Computed values

| formula | case | theory | remark | result |
|---|---|---|---|---|
| bare Si(100), with buckled dimers (p(2×2)) | band of the Mo-O stretch of O bonded to Mo (one mode per cell) at the reacting site after the step MoO2Cl2 → MoO2Cl* + Cl*, 1.2 nm² cell | DFT-PBEsol | the product may have lower forms | harmonic wavenumber 1007 cm-1 |
| (0001)-oriented β-Si3N4 with 6.0 NH2 and 6.0 NH surface species per nm² | band of the symmetric N-H stretch of weakly hydrogen-bonded NH2 bonded to Si (one mode per cell) at the reacting site after the step N-H* + SiMe2(NMe2)2 → N-SiMe2(NMe2)* + HNMe2, 1.5 nm² cell | r2SCAN+rVV10 | such values missed their lab check in r2SCAN+rVV10; the product may have lower forms | harmonic wavenumber 3463 cm-1; harmonic wavenumber with D in place of H 2507 cm-1 |
| clean GaN(0001)-2×2 with Ga adatoms | band of the Ga-H stretch of GaH bonded to three N (one mode per cell) at the reacting site after the step H2(g) → H* + H* (at an adatom and the nearest rest atom (bare Ga and bare Ga)), 1.0 nm² cell | rev-vdW-DF2 | the product may have lower forms | harmonic wavenumber 1905 cm-1 |
| α-cristobalite SiO2(101) with 4.9 single silanols per nm² | band of the rock of CH3 bonded to Ga (3 modes per cell) at the reacting site after the step O-H* + GaMe3 → O-GaMe2* + CH4, 1.6 nm² cell | r2SCAN+rVV10 | such values missed their lab check in r2SCAN+rVV10; the product may have lower forms | harmonic wavenumber (intensity-weighted mean) 745 cm-1; harmonic wavenumber with D in place of H 581 cm-1 |